Calculated properties

According to HSE06 on r2SCAN+rVV10 geometries, substitutionally doped 2H-WSe2 (P63/mmc, Ta on W, site fraction 12.5%, N_Ta = 2.0×10²¹ cm⁻³) (layered bulk, neutral dopants in a periodic supercell, undoped r2SCAN+rVV10 lattice parameters, without SOC) (remark: not checked against measurements) has a number of free holes per dopant of 1 and a computed band gap of the undoped host of 1.496 eV.